First-principles data

When a neutral missing lithium atom in LiCaP (P31m) (27-atom supercell, referenced to the pure elements) is calculated with r2SCAN meta-GGA, the formation energy is 2.3 eV.
When a neutral Ge vacancy (next to 4 Pd, 2 Pt and 2 Si) in PtPdGeSi (Pm) (32-atom cell, from the pure elements) is calculated with DFT-LDA, the formation energy is 1.1 eV.
When a neutral missing silicon atom (site 1 of 4) in PbGeSi4 (P3m1) (24-atom supercell, referenced to the pure elements) is calculated with TPSS (remark: doubtful: it includes the strain energy of another functional's geometry), the formation energy is 1.8 eV.
We ran ADP (force field) on a neutral single vacancy in bcc Nb (32-atom supercell, referenced to the pure elements) and found that its formation energy is 2.6 eV. In the lab, Nb (bcc, Im-3m) shows a vacancy formation energy of 2.6 eV (positron annihilation).
When a neutral oxygen self-interstitial in CdAs2O6 (P-31m) (27-atom supercell, referenced to the pure elements) is calculated with MACE-MPA-0 (machine-learned potential), the formation energy is 2.3 eV.
When a neutral silicon self-interstitial in Ge11Si3 (P1) (in the silicon-rich limit, using a cell of 42 atoms) is calculated with DFT (PBEsol), the formation energy is 3.5 eV.
When a neutral tantalum self-interstitial in TaMoSe4 (P-6m2) (24-atom supercell, referenced to the pure elements) is calculated with DFT-LDA (remark: doubtful: it includes the strain energy of another functional's geometry), the formation energy is 0.9 eV.
When a neutral missing bismuth atom in a sheet of BiSbSe3 (35-atom supercell, referenced to the pure elements) is calculated with revTPSS (remark: doubtful: it includes the strain energy of another functional's geometry), the formation energy is 3.1 eV.
We ran SevenNet-l3i5 (machine-learned potential) on neutral tellurium on the lead site (next to 2 Se and 4 Te) in Sn2Pb3Se4Te (I4mm) (30-atom supercell, referenced to the pure elements) and found that its formation energy is 1.0 eV.
When a neutral missing carbon atom (6-fold site) in rhombohedral Al4C3 (-1.5% biaxial (0001) strain, 28-atom supercell, C-rich conditions) is calculated with DFT (PBEsol), the formation energy is 2.7 eV.
When a neutral single vacancy in Ge (P-3m1) (36-atom supercell, referenced to the pure elements) is calculated with WC (remark: doubtful: it includes the strain energy of another functional's geometry), the formation energy is 1.9 eV. Experiment gives Ge (Fd-3m) a vacancy formation energy of 2 eV (quenching).
When a neutral Sn-on-Si antisite (site 7 of 7) in SnSi7C6Ge2 (Pm) (32-atom cell, from the pure elements) is calculated with DFT (PBEsol), the formation energy is 2.3 eV.
We ran PET-OMat-S (machine-learned potential) on a neutral missing sulfur atom (site 3 of 4) in ordered SnS1.25Se0.5Te0.25 (Cm) (24-atom supercell, referenced to the pure elements) and found that its formation energy is 1.1 eV.
We ran DFT (PBE) on a neutral K-on-Rb antisite in RbKH2 (R-3m) (28-atom cell, from the pure elements) and found that its formation energy is -0.1 eV.
When a neutral missing silver atom (site 3 of 3) in MgAg2 (C2/m) (in the silver-rich limit, using a cell of 36 atoms) is calculated with DFT (PBE), the formation energy is 0.8 eV.
We ran DFT (PBEsol) on the neutral hydrogen interstitial in Se (P3_121) (27-atom supercell, referenced to the pure elements) and found that its formation energy is 1.0 eV.
We ran r2SCAN meta-GGA on a neutral Ga vacancy (site 2 of 2) in InAlGa2O6 (Cm) (30-atom cell, from the pure elements) (remark: doubtful: it includes the strain energy of another functional's geometry) and found that its formation energy is 9.4 eV.
We ran DFT (PBEsol) on neutral magnesium on the tin site in MgSnN2 (R3m) (28-atom supercell, referenced to the pure elements) and found that its formation energy is 0.5 eV.
When a neutral magnesium self-interstitial in ordered Mg0.5Zn0.5S0.5Se0.5 (P3m1) (36-atom supercell, referenced to the pure elements) is calculated with PBE+D3(BJ) (remark: doubtful: it includes the strain energy of another functional's geometry), the formation energy is 1.0 eV.
We ran DFT-LDA on a neutral missing cadmium atom in wurtzite CdSe (in the selenium-rich limit, using a cell of 36 atoms) (remark: doubtful: it includes the strain energy of another functional's geometry) and found that its formation energy is 2.4 eV.
We ran r²SCAN+D4 on neutral selenium on the tellurium site in ordered Cd0.25Zn0.75Se0.25S0.25Te0.5 (Cm) (32-atom supercell, referenced to the pure elements) and found that its formation energy is -0.6 eV.
We ran DFT-LDA on a neutral Cu vacancy in CuGeAs (F-43m) (24-atom cell, from the pure elements) and found that its formation energy is 0.3 eV.
When neutral carbon on the nitrogen site in HfMoCN (P3m1) (36-atom supercell, referenced to the pure elements) is calculated with DFT (PBEsol), the formation energy is 2.1 eV.
When a neutral missing tin atom in ordered Sn0.5Si0.5O2 (C222_1) (24-atom supercell, referenced to the pure elements) is calculated with r2SCAN meta-GGA, the formation energy is 11.3 eV.
When a neutral missing silicon atom (site 1 of 11) in GeSi11 (Cm) (in the germanium-rich limit, using a cell of 36 atoms) is calculated with DFT (PBEsol) (remark: doubtful), the formation energy is 3.2 eV.
We ran AM05 on a neutral Li-on-Cu antisite in Li5CuO2S (P4/mmm) (36-atom cell, from the pure elements) (remark: doubtful: it includes the strain energy of another functional's geometry) and found that its formation energy is -1.7 eV.
We ran DFT (PBEsol) on a neutral missing sulfur atom (site 2 of 4) in ordered Hg0.4Zn0.6S0.8Se0.2 (Cm) (30-atom supercell, referenced to the pure elements) and found that its formation energy is 1.3 eV.
When a neutral Sn-on-Mg antisite in a sheet of SnMgTiTe4 (28-atom cell, from the pure elements) is calculated with WC (remark: doubtful: it includes the strain energy of another functional's geometry), the formation energy is 0.6 eV.
We ran DFT-LDA on a neutral missing oxygen atom (next to 1 Ga and 3 In) in InGaZnO4 (R3m) (28-atom supercell, referenced to the pure elements) (remark: doubtful: it includes the strain energy of another functional's geometry) and found that its formation energy is 4.6 eV.
When a neutral Li interstitial in HfNCl (R-3m) (under +1.6% of biaxial strain in the (0001) plane (on the ordered crystal's own axes), 24-atom cell, from the pure elements) is calculated with MACE-MPA-0+D3(BJ) (machine-learned potential), the formation energy is -1.0 eV.
When a neutral missing molybdenum atom (site 3 of 4) in ordered MoS1.75Se0.25 (P3m1) (48-atom supercell, referenced to the pure elements) is calculated with PET-OMat-S+D3(BJ) (machine-learned potential), the formation energy is 5.5 eV.
When a neutral Re-on-S antisite (site 3 of 4) in NbW2ReS8 (Pmm2) (24-atom cell, from the pure elements) is calculated with DFT-LDA (remark: doubtful: it includes the strain energy of another functional's geometry), the formation energy is 6.1 eV.